First-principles data

- Y5Pd4Pt (P4/mmm): r2SCAN meta-GGA (remark: metallic, and in good metals electrons carry most of the heat) K/μ 2.90, P-wave velocity V_P 4.23 km/s, transverse speed of sound 2.06 km/s, average sound velocity 2.31 km/s, Debye temperature θ_D 248 K, minimum lattice thermal conductivity 0.60 W m⁻¹ K⁻¹
- Mg2Pd4GaSn intermetallic (R-3m, rhombohedral): r2SCAN meta-GGA PDOS(E_F) of palladium 4d orbitals per eV per atom of Pd 0.19, PDOS(E_F) of gallium 4s orbitals per eV per atom of Ga 0.069, PDOS(E_F) of gallium 4p orbitals per eV per atom of Ga 0.43, PDOS(E_F) of tin 5s orbitals per eV per atom of Sn 0.065, PDOS(E_F) of tin 5p orbitals per eV per atom of Sn 0.48
- LiB6O9F (Pna21, orthorhombic): r2SCAN meta-GGA electron occupation of the 2p subshell per boron atom 1.1, occupied B 2p band centre relative to the VBM -4.74 eV, electron occupation of the 2p subshell per oxygen atom 4.9, occupied O 2p band centre relative to the VBM -2.93 eV, electron occupation of the 2p subshell per fluorine atom 5.6, occupied F 2p band centre relative to the VBM -2.79 eV
- Tl3HoSc2Se6 (C2/m): r2SCAN+rVV10 ΔE_f -1.50 eV per atom